Calculated properties

Calculations on the (001) tetragonal V2MoO6 surface (space group No. 136) (thickness t = 8.2 Å) with r²SCAN yield a surface energy of 1.26 J/m2. Calculations on the (110) tetragonal RuCo2Al3 surface (space group No. 123) (thickness t = 6.1 Å) with MACE-MPA-0 (machine-learned potential) yield a surface energy of 2.08 J/m2. Calculations on the (10-11) rhombohedral Ca4Zn2Al surface (space group No. 166) (thickness t = 8.7 Å) with GGA-PBEsol yield a surface energy of 0.57 J/m2. With HISS, we obtain for the (101) tetragonal CuGa2Te4 surface (space group No. 121) (thickness t = 10.3 Å) (remark: doubtful: it includes the strain energy of another functional's geometry) a surface energy of 0.45 J/m2.